Calculated properties

Crystal	Symmetry	Method	Result
YbNiAl₂	Cmcm, no. 63	r2SCAN meta-GGA	hyperbolic bandwidth 0.00 eV; avg. Im ε_inter for λ from 800 to 2500 nm 33
C₁₈H₂₆CuN₄O₄S₂	P1̄, no. 2	r2SCAN+rVV10	magnetization M 0.02 μ_B/atom
Ti2Fe2RhIrAl2	P-4m2	r2SCAN meta-GGA	bulk/shear modulus ratio 1.58; compressional wave velocity 6.79 km/s; S-wave velocity V_S 3.97 km/s; average elastic wave velocity v_m 4.41 km/s; Θ_D 557 K; minimum lattice thermal conductivity 1.5 W/(m K)
Mg₃Ir₃Cu₂B	P6̄2m, no. 189	r2SCAN meta-GGA	Ir 5d orbital occupancy per atom 8.3; occupied Ir 5d band centre relative to E_F -2.59 eV; Cu 3d orbital occupancy per atom 9.8; occupied Cu 3d band centre relative to E_F -2.92 eV; B 2p orbital occupancy per atom 2.6; occupied B 2p band centre relative to E_F -4.81 eV